DFT results

According to r²SCAN+rVV10, the reaction Mg (adatom) + In (top layer) → Mg (top layer) + In (adatom) (incorporation of an adatom) on adsorbate-free InAs(110) (1.57 nm² cell) (remark: includes a rearrangement of the surface) has a mean length of the Mg atom's bonds to the host (as an adatom) of 2.67 Å and a mean length of the Mg atom's bonds to the host (in the top layer) of 2.61 Å. At the r²SCAN+rVV10 level, the reaction Mg (adatom) + Ga (top layer) → Mg (top layer) + Ga (adatom) (incorporation of an adatom) on adsorbate-free GaSb(110) (1.58 nm² cell) shows a mean length of the Mg atom's bonds to the host (in the top layer) of 2.79 Å.